Computed values

TiVO4 (space group I-4m2), +1% biaxial strain in the (110) plane
functional: SevenNet-l3i5 (machine-learned potential)
energy difference ΔE with respect to the unstrained lattice: 1.207 meV/atom
mean in-plane stress (negative in compression): 1.631 GPa